Computed values

Compound, Space group, System, Method, Result
monoclinic CsAlTe2, No. 15, Mg_Al center, "r2SCAN+rVV10, against HSE06's band edges", acceptor energy level EA measured from the top of the valence band 0.66 eV; depth ΔE of the deepest defect level from the closer of Ec and Ev 0.66 eV
Ag2Te3O8, P21/c, Ag vacancy, "r2SCAN, against HSE06's band edges", acceptor energy level EA measured from the top of the valence band 0.70 eV; depth ΔE of the deepest defect level from the closer of Ec and Ev 0.70 eV
orthorhombic ScRhO3, No. 73, Mg_Sc center, "r2SCAN, against HSE06's band edges", acceptor energy level EA measured from the top of the valence band 0.44 eV; depth ΔE of the deepest defect level from the closer of Ec and Ev 0.44 eV
triclinic MgZn3AlAsS4, No. 1, P_S center, "r2SCAN, against HSE06's band edges", acceptor energy level EA measured from the top of the valence band 0.94 eV; depth ΔE of the deepest defect level from the closer of Ec and Ev 0.94 eV; acceptor PL peak energy 1.79 eV; classical capture barrier 2.03 eV